Task: estimate the r2SCAN+rVV10 result for a single In adatom at a close-packed step of Rh(100) (remark: this method missed its lab check on barriers; the program warned about an electronic state; the slab's magnetism may be an artefact).
Answer: terrace hopping barrier, upper terrace 0.560 eV, Ed for hopping along the lower side of the step edge 0.410 eV, descent saddle-point energy for the hop mechanism, relative to the upper-edge adsorption site 0.816 eV and Schwoebel barrier for hopping over the step edge (descent saddle less terrace saddle) 0.350 eV

Q: What does RPBE give for an isolated Fe adatom at a close-packed step edge of Ag(100) (remark: the same calculation in r2SCAN+rVV10 missed its lab check on barriers; the adatom is metastable, as it's lower once it enters or rearranges the surface)?
A: The terrace hopping barrier, upper terrace is 0.528 eV, the Ed for hopping along the lower side of the step edge is 0.327 eV, the descent saddle-point energy for the hop mechanism, relative to the upper-edge adsorption site is 0.672 eV, the Schwoebel barrier for hopping over the step edge (descent saddle less terrace saddle) is 0.190 eV, the step-edge exchange barrier for downward transport, referenced to the adatom at the upper edge is 0.167 eV and the EES (exchange), descent saddle relative to terrace saddle is -0.315 eV.